Simulation summary

Calculations on the (101) surface of CaCu8As4 (space group I4/m) (10.7 Å film) with optPBE-vdW yield a density of states within about 0.2 eV of the Fermi energy of 0.406 states/eV per atom. Calculations on a neutral Co-on-Mo antisite (next to 2 Co, 10 Mo and 2 Ti) in TiMo6Co (space group C2/m) (24-atom cell, from the pure elements) with r2SCAN yield a ΔE<sub>f</sub> of 0.32 eV. With MS-PBEl, we obtain for Li<sub>3</sub>Al<sub>2</sub>GaO<sub>6</sub> (space group Cm) an average electron effective mass of 0.41 m_e. With HSE06, we obtain for a (10-10) slab of Ca<sub>3</sub>IrIn<sub>3</sub>Ge<sub>2</sub> (space group P-62m) (12.6 Å film) a density of states within about 0.2 eV of the Fermi energy of 0.482 states/eV per atom.